Calculations on BaBiZnF₇ in No. 14 with r2SCAN yield a NN Zn–F separation of 1.92 Å, a NN Bi–F separation of 2.21 Å and a NN Ba–F separation of 2.66 Å.

With r2SCAN, we obtain for UCr₂Al₂₀ in No. 227 a size of the spin moment per uranium atom with spin-orbit interaction included of 1.93 Bohr magnetons, a size of the spin moment per chromium atom with spin-orbit interaction included of 1.84 Bohr magnetons and a total spin moment (SOC included) of 5.65 μB per formula unit.

With r2SCAN, we obtain for MgPdSn4 in I4/mcm a NN Pd–Sn separation of 2.88 Å and a NN Mg–Sn separation of 3.09 Å.

With r2SCAN, we obtain for CdGa₄As₄Se in No. 160 an average net Bader charge per Cd atom of 0.71 e, an average net Bader charge per Ga atom of 0.78 e, an average net Bader charge per As atom of -0.75 e and an average net Bader charge per Se atom of -0.82 e.

With r2SCAN+rVV10, we obtain for La₂SeS in No. 166 a DOS-weighted average of E − EF over occupied S 3p states of -4.76 eV.

Calculations on Cs₂Cu₂USe₄ in No. 12 with r2SCAN+rVV10 shifted to the HSE06 gap yield a RI (long-wavelength limit) of 2.48, a high-frequency dielectric constant of 6.13, an index of refraction at 589 nm of 2.87, a birefringence in the long-wavelength limit of 0.324, a birefringence Δn at 589 nm of 0.671 and a direct optical absorption onset E_onset at 1 μm⁻¹ of 2.21 eV.

Calculations on CuAlTe2 in I-42d with GW (G0W0 from r2SCAN) yield a Z_VBM of 0.74 and a Z factor at the conduction band edge of 0.79.

With r2SCAN, we obtain for Ba2CaPt4In3 in P-4m2 an unscreened Drude plasma energy of 3.80 eV, a smallest eigenvalue of the unscreened plasma frequency tensor of 3.26 eV, a lowest plasmon frequency of 10.21 eV, a localised surface plasmon Q factor (−ε1/ε2) for 633 nm light of 0.44, a solar absorptance αs (opaque) of 42 % and a fraction of daylight transmitted by a 10-nm-thick film of 42 %.

With HSE06, we obtain for Tl₂TcI₄Cl₂ in No. 12 a calculated smallest direct band-gap energy Eg,dir of 1.65 eV.

Calculations on MgHfRhIn in No. 99 with r2SCAN yield a number of 5p electrons per indium atom in filled states of 2.6 and a DOS-weighted average of E − EF over occupied In 5p states of -3.14 eV.

With r2SCAN, we obtain for Y6CrO12 in R-3 an average Bader volume per Y atom of 12.4 Å³, an average Bader volume per Cr atom of 6.2 Å³ and an average Bader volume per O atom of 14.1 Å³.

Calculations on Rb₂CeZn₃F₁₂ in No. 166 with r2SCAN yield a NN Zn–F separation of 1.97 Å, a NN Ce–F separation of 2.24 Å and a NN Rb–F separation of 2.85 Å.

With r2SCAN+rVV10 shifted to the HSE06 gap, we obtain for KYMgCl₆ in No. 163 a direct optical absorption onset E_onset at 1 μm⁻¹ of 6.74 eV, a calculated E_onset − Eg of 0.08 eV, a direct optical absorption onset E_onset at 10 μm⁻¹ of 6.84 eV, an α at 589 nm (direct transitions only) of 0.00 per μm and an ideal solar cell efficiency for a 0.5 μm thick absorber with direct absorption only of 0.0 %.

Calculations on Mg₄Ta₃NbN₈ in No. 166 with r2SCAN yield a 450 nm reflectance of 26 %, a 550 nm reflectance of 8 %, a 633 nm reflectance of 50 % and a 650 nm reflectance of 54 %.

Calculations on Ba₂Ag₅Al₄Ge in No. 38 with r2SCAN yield an electric field gradient Vzz at Al of -1.52 ×10²¹ V/m², an Al quadrupolar asymmetry parameter ηQ of 0.98, a size of the Al NMR quadrupolar coupling CQ of 5.37 MHz, a highest-frequency Al NQR line of 1.43 MHz, an electric field gradient Vzz at Ge of -6.30 ×10²¹ V/m² and a Ge quadrupolar asymmetry parameter ηQ of 0.06.

Calculations on BaInBi in No. 62 with r2SCAN+rVV10 yield a NN In–Bi separation of 3.09 Å and a NN Ba–In separation of 3.37 Å.